DFT results

formula & symmetry & method & stiffness matrix element C11 [GPa] & stiffness matrix element C12 [GPa] & stiffness matrix element C13 [GPa] & stiffness matrix element C22 [GPa] & stiffness matrix element C23 [GPa] & stiffness matrix element C33 [GPa] \\
\hline
ordered W₀.₂₅Mo₀.₇₅ & #10 & DFT-r2SCAN & 444 & 208 & 207 & 458 & 191 & 457 \\
Pb₃O₄ & #55 & DFT-r2SCAN & 54.2 & 13.7 & 14.6 & 103 & 37.0 & 148 \\